Within Stillinger-Weber (force field), Hg6S2Se3Te (P3m1) is found to have an elastic constant C44 of 17.28 GPa, a Poisson's ratio (Hill average) of 0.347, a longitudinal speed of sound in a polycrystal of 3.100 km/s, a transverse speed of sound in a polycrystal of 1.502 km/s and an elastic Debye temperature of 165.7 K.

Ba2ScVN4 (No. 99) was studied in PET-OMAD-S (machine-learned potential), where its elastic constant C44 equals 33.47 GPa.

Within PET-OMAD-S (machine-learned potential), In3AlGa2As6 (No. 157) is found to have an elastic constant C44 of 25.45 GPa, a Poisson's ratio (Hill average) of 0.287, a Vickers hardness (empirical estimate) of 4.431 GPa, a longitudinal speed of sound in a polycrystal of 4.344 km/s, a transverse speed of sound in a polycrystal of 2.372 km/s and an elastic Debye temperature of 267.7 K.

GaP (No. 186) (cell parameters taken from InP) was studied in PBE (remark: doubtful), where its elastic constant C44 equals 29.31 GPa, its Poisson's ratio (Hill average) equals -0.038, its longitudinal speed of sound in a polycrystal equals 4.407 km/s, its transverse speed of sound in a polycrystal equals 3.172 km/s and its elastic Debye temperature equals 342.7 K. When unstrained GaP (F-43m) is measured, the longitudinal speed of sound is 6.32 km/s (298 K) and the transverse speed of sound is 3.75 km/s. When unstrained GaP (cubic, F-43m) is measured, the Debye temperature is 460 K. When unstrained GaP (zincblende, F-43m) is measured, the Poisson's ratio is 0.307.